Simulation summary

Calculations on a surface Ru atom (bonded to H and 9 Ru; 1.2 Å below the adsorbate-free surface's top heavy atom) beside reacted Sn(NMe2)4 (split into C6H18N3Sn (on Ru) and C2H6N (on Ru)) on Ru(0001)-p(2×2)-O (θ = 1/4, hcp sites) (adsorbed at an areal density of 0.99/nm²) with r2SCAN ΔSCF on r2SCAN+rVV10 geometries (remark: its lab check passed, but had no case like this; other products may be lower) yield a Ru 3d5/2 binding energy (referenced to the Fermi level, calibrated to one measured line) of 279.59 eV, a ruthenium 3d5/2 core-electron binding energy shift (ΔCEBE) from the same level in the substrate of -0.41 eV, an initial-state contribution to the Ru 3d5/2 core-level shift relative to the substrate peak of -0.39 eV and a final-state (screening) contribution to the Ru 3d5/2 binding energy shift from the substrate line of -0.02 eV. With PBEsol ΔSCF on r2SCAN+rVV10 geometries, we obtain for a surface Ru atom (bonded to 6 Al and 4 Ru, and to O of the adsorbate; level with the adsorbate-free surface's top heavy atom; one of 4 alike) beside reacted H2O2 (split into 2 × OH (on Al and Ru)) on bare RuAl(110) (coverage 1.00 per nm²) (remark: its lab check passed, but had no case like this; its calibration, in a metal, may not carry over; other products may be lower) a Ru 3d5/2 binding energy (referenced to the Fermi level, calibrated to one measured line) of 278.67 eV.